First-principles data

Calculations on ordered In$_{0.5}$Ga$_{0.25}$Al$_{0.25}$Sb$_{0.75}$As$_{0.25}$ (Cm) with PBEsol yield an energy relative to the composition-weighted average of In$_{2}$GaAlSb$_{4}$ and In$_{2}$GaAlAs$_{4}$ in their Cm forms of 3.319 meV atom⁻¹.